{"compound": "monoclinic hafnium dioxide", "system": "defect pair of Mg replacing Hf and a Cu interstitial, charge 0, spin 1/2, about C1 symmetry, nucleus: O with 1 Cu at 1.95 Å and 3 Hf at 2.14 to 2.22 Å, 1.95 Å from the atom with the most spin", "method": "HSE06 hybrid DFT", "isotropic ¹⁷O HFCC [MHz]": -40.2, "A_dip(¹⁷O) (A∥ = A_iso + 2A_dip) [MHz]": -14.8, "¹⁷O quadrupole coupling constant [MHz]": -2.98, "quadrupolar asymmetry parameter η_Q": 0.85, "Voronoi spin population of the atom [electrons]": 0.080, "s-orbital spin population in the atom's PAW sphere [electrons]": 0.005}
{"compound": "hafnium zirconate", "space_group": "Pc", "system": "defect pair of Mg replacing Hf and W replacing Hf, polar orthorhombic phase, Hf and Zr in alternate (001) planes, charge -2, spin 1, about C1 symmetry, nucleus: O with 1 W at 2.06 Å, 1 Hf at 2.13 Å and 1 Zr at 2.14 Å, 2.06 Å from the atom with the most spin", "method": "HSE06 hybrid DFT", "isotropic ¹⁷O HFCC [MHz]": 2.25, "A_dip(¹⁷O) (A∥ = A_iso + 2A_dip) [MHz]": 2.26, "¹⁷O quadrupole coupling constant [MHz]": 2.76, "quadrupolar asymmetry parameter η_Q": 0.78, "Voronoi spin population of the atom [electrons]": 0.075, "s-orbital spin population in the atom's PAW sphere [electrons]": -0.001}
{"compound": "α-aluminium oxide", "space_group": "R-3c", "system": "defect pair of F replacing O and Mg replacing Al, charge -1, spin 1/2, about C1 symmetry, nucleus: O with 4 Al at 1.82 to 2.04 Å, 2.04 Å from the atom with the most spin", "method": "r2SCAN on HSE06 geometries", "remark": "this charge is never the stable one; in a test radical the isotropic part was over 25% off the all-electron value", "isotropic ¹⁷O HFCC [MHz]": -167, "A_dip(¹⁷O) (A∥ = A_iso + 2A_dip) [MHz]": -9.92}
{"compound": "monoclinic zirconium oxide", "system": "Y replacing Zr, charge +1, spin 1, about C1 symmetry, nucleus: O with 3 Zr at 2.07 to 2.17 Å, 2.66 Å from the atom with the most spin", "method": "r2SCAN on HSE06 geometries", "remark": "a lower, rearranged state exists; in a test radical the isotropic part was over 25% off the all-electron value", "isotropic ¹⁷O HFCC [MHz]": -6.74, "A_dip(¹⁷O) (A∥ = A_iso + 2A_dip) [MHz]": -6.49}